DFT results

## Ca₂AgAl in P2₁/m, No. 11
r²SCAN results
remark: metallic, and in good metals electrons carry most of the heat
B/G: 2.62
longitudinal elastic wave velocity (v_l): 4.14 km s⁻¹
sound velocity v_T (shear mode): 2.08 km s⁻¹
average speed of sound: 2.33 km s⁻¹
Θ_D: 229 K
κ_min: 0.50 W/(m·K)

## Sr2Pt2Si in C2/c
r²SCAN results
remark: metallic, and in good metals electrons carry most of the heat
B/G: 2.13
longitudinal elastic wave velocity (v_l): 3.72 km s⁻¹
sound velocity v_T (shear mode): 2.00 km s⁻¹
average speed of sound: 2.23 km s⁻¹
Θ_D: 234 K
κ_min: 0.53 W/(m·K)

## SrCu₃S₃ in R-3, No. 148
r²SCAN results
remark: metallic, and in good metals electrons carry most of the heat
B/G: 2.41
longitudinal elastic wave velocity (v_l): 4.76 km s⁻¹
sound velocity v_T (shear mode): 2.46 km s⁻¹
average speed of sound: 2.75 km s⁻¹
Θ_D: 306 K
κ_min: 0.75 W/(m·K)

## Ba₃Pt₂Au in Cmmm, No. 65
r²SCAN results
remark: metallic, and in good metals electrons carry most of the heat
B/G: 2.55
longitudinal elastic wave velocity (v_l): 2.71 km s⁻¹
sound velocity v_T (shear mode): 1.38 km s⁻¹
average speed of sound: 1.54 km s⁻¹
Θ_D: 149 K
κ_min: 0.32 W/(m·K)

## sanguite (potassium copper trichloride)
r²SCAN results
B/G: 1.78
longitudinal elastic wave velocity (v_l): 3.28 km s⁻¹
sound velocity v_T (shear mode): 1.86 km s⁻¹
average speed of sound: 2.07 km s⁻¹
Θ_D: 213 K
κ_min: 0.47 W/(m·K)

## C₉H₉BrN₂O₄ in P-1, No. 2
r2SCAN+rVV10 results
B/G: 3.88
longitudinal elastic wave velocity (v_l): 3.14 km s⁻¹
sound velocity v_T (shear mode): 1.38 km s⁻¹
average speed of sound: 1.55 km s⁻¹
Θ_D: 213 K
κ_min: 0.69 W/(m·K)

## Ba2CoTeO6 in Fm-3m
r2SCAN+U results
B/G: 1.98
longitudinal elastic wave velocity (v_l): 5.70 km s⁻¹
sound velocity v_T (shear mode): 3.13 km s⁻¹
average speed of sound: 3.49 km s⁻¹
Θ_D: 436 K
κ_min: 1.2 W/(m·K)

## Ti₄Co₂Al₅ in P2/m, No. 10
r²SCAN results
remark: metallic, and in good metals electrons carry most of the heat
B/G: 1.49
longitudinal elastic wave velocity (v_l): 7.34 km s⁻¹
sound velocity v_T (shear mode): 4.37 km s⁻¹
average speed of sound: 4.84 km s⁻¹
Θ_D: 580 K
κ_min: 1.5 W/(m·K)

## ZrFe₄P₁₂ in Im-3, No. 204
r²SCAN results
remark: metallic, and in good metals electrons carry most of the heat
B/G: 1.27
longitudinal elastic wave velocity (v_l): 8.41 km s⁻¹
sound velocity v_T (shear mode): 5.21 km s⁻¹
average speed of sound: 5.75 km s⁻¹
Θ_D: 718 K
κ_min: 1.8 W/(m·K)

## CuMn₂O₆ in P-31m, No. 162
r2SCAN+U+rVV10 results
B/G: 1.89
longitudinal elastic wave velocity (v_l): 5.14 km s⁻¹
sound velocity v_T (shear mode): 2.86 km s⁻¹
average speed of sound: 3.19 km s⁻¹
Θ_D: 436 K
κ_min: 1.3 W/(m·K)

## Sr₃Ni in Cmcm, No. 63
r2SCAN+rVV10 results
remark: metallic, and in good metals electrons carry most of the heat
B/G: 2.01
longitudinal elastic wave velocity (v_l): 2.95 km s⁻¹
sound velocity v_T (shear mode): 1.61 km s⁻¹
average speed of sound: 1.80 km s⁻¹
Θ_D: 160 K
κ_min: 0.31 W/(m·K)

## strontium sulfite in P2₁/m, No. 11
r²SCAN results
B/G: 1.78
longitudinal elastic wave velocity (v_l): 5.34 km s⁻¹
sound velocity v_T (shear mode): 3.03 km s⁻¹
average speed of sound: 3.37 km s⁻¹
Θ_D: 415 K
κ_min: 1.1 W/(m·K)

## Y8BTe4S3 in R-3m
r2SCAN+rVV10 results
remark: metallic, and in good metals electrons carry most of the heat
B/G: 1.54
longitudinal elastic wave velocity (v_l): 5.12 km s⁻¹
sound velocity v_T (shear mode): 3.02 km s⁻¹
average speed of sound: 3.35 km s⁻¹
Θ_D: 343 K
κ_min: 0.73 W/(m·K)

## Ni5Ga4Al in P4/mmm
r²SCAN results
remark: metallic, and in good metals electrons carry most of the heat
B/G: 3.12
longitudinal elastic wave velocity (v_l): 5.50 km s⁻¹
sound velocity v_T (shear mode): 2.61 km s⁻¹
average speed of sound: 2.94 km s⁻¹
Θ_D: 383 K
κ_min: 1.1 W/(m·K)

## SrLaON in R3m, No. 160
r²SCAN results
B/G: 1.94
longitudinal elastic wave velocity (v_l): 5.46 km s⁻¹
sound velocity v_T (shear mode): 3.02 km s⁻¹
average speed of sound: 3.37 km s⁻¹
Θ_D: 381 K
κ_min: 0.93 W/(m·K)

## Y₂Pt₄GeSi₃ in P-4m2, No. 115
r²SCAN results
remark: metallic, and in good metals electrons carry most of the heat
B/G: 3.90
longitudinal elastic wave velocity (v_l): 4.53 km s⁻¹
sound velocity v_T (shear mode): 1.98 km s⁻¹
average speed of sound: 2.24 km s⁻¹
Θ_D: 257 K
κ_min: 0.70 W/(m·K)

## La₆ZnSn₂ in P-62m, No. 189
r²SCAN results
remark: metallic, and in good metals electrons carry most of the heat
B/G: 1.97
longitudinal elastic wave velocity (v_l): 3.41 km s⁻¹
sound velocity v_T (shear mode): 1.88 km s⁻¹
average speed of sound: 2.09 km s⁻¹
Θ_D: 195 K
κ_min: 0.39 W/(m·K)

## BaNi₂Sn in R-3m, No. 166
r²SCAN results
remark: metallic, and in good metals electrons carry most of the heat
B/G: 2.44
longitudinal elastic wave velocity (v_l): 3.90 km s⁻¹
sound velocity v_T (shear mode): 2.01 km s⁻¹
average speed of sound: 2.25 km s⁻¹
Θ_D: 234 K
κ_min: 0.54 W/(m·K)

## V₂W₃Mo in C2/m, No. 12
r²SCAN results
remark: metallic, and in good metals electrons carry most of the heat
B/G: 2.48
longitudinal elastic wave velocity (v_l): 5.46 km s⁻¹
sound velocity v_T (shear mode): 2.80 km s⁻¹
average speed of sound: 3.14 km s⁻¹
Θ_D: 379 K
κ_min: 1.0 W/(m·K)

## Fe₄Pt₅Ag in P4/mmm, No. 123
r²SCAN results
remark: metallic, and in good metals electrons carry most of the heat
B/G: 2.81
longitudinal elastic wave velocity (v_l): 4.44 km s⁻¹
sound velocity v_T (shear mode): 2.18 km s⁻¹
average speed of sound: 2.45 km s⁻¹
Θ_D: 300 K
κ_min: 0.83 W/(m·K)

## La₄Ag₂S in C2/m, No. 12
r²SCAN results
remark: metallic, and in good metals electrons carry most of the heat
B/G: 2.81
longitudinal elastic wave velocity (v_l): 3.41 km s⁻¹
sound velocity v_T (shear mode): 1.68 km s⁻¹
average speed of sound: 1.88 km s⁻¹
Θ_D: 180 K
κ_min: 0.39 W/(m·K)

## Sc₅Ni₂ in C2/c, No. 15
r²SCAN results
remark: metallic, and in good metals electrons carry most of the heat
B/G: 3.14
longitudinal elastic wave velocity (v_l): 5.14 km s⁻¹
sound velocity v_T (shear mode): 2.43 km s⁻¹
average speed of sound: 2.74 km s⁻¹
Θ_D: 300 K
κ_min: 0.75 W/(m·K)

## YCuGa in Pnma, No. 62
r²SCAN results
remark: metallic, and in good metals electrons carry most of the heat
B/G: 1.64
longitudinal elastic wave velocity (v_l): 4.92 km s⁻¹
sound velocity v_T (shear mode): 2.85 km s⁻¹
average speed of sound: 3.17 km s⁻¹
Θ_D: 354 K
κ_min: 0.84 W/(m·K)

## YHf₂Ru₃ in P4/mmm, No. 123
r²SCAN results
remark: metallic, and in good metals electrons carry most of the heat
B/G: 2.02
longitudinal elastic wave velocity (v_l): 4.97 km s⁻¹
sound velocity v_T (shear mode): 2.71 km s⁻¹
average speed of sound: 3.02 km s⁻¹
Θ_D: 346 K
κ_min: 0.85 W/(m·K)